Simulation summary

compound & case & theory & remark & O K-edge onset energy (σ = 0.25 Mb) [eV] & O K-edge XAS centroid (528–548 eV) [eV] & O K-edge XAS peak position (1st of 3 peaks) [eV] & O K-edge absorption peak energy (2nd of 3 peaks) [eV] & E$_{peak}$ (O K-edge absorption, peak 3 of 3) [eV] \\
\hline
InGaZnO$_{4}$ quenched into the amorphous state at 270 K ps⁻¹ & O atom (neighbours Zn at 1.89 Å (which has 4 O), Zn at 2.00 Å (4 O), Zn at 2.02 Å (4 O), In at 2.23 Å (6 O)), quenched, defect-free, sample ID 1, 1 eV broadening applied, energy calibrant: measured ZnO peak & LAK with a full core hole on r2SCAN geometries & such values missed their lab check; a learned potential made the glass & 532.03 & 538.36 & 534.3 & 537.3 & 546.2 \\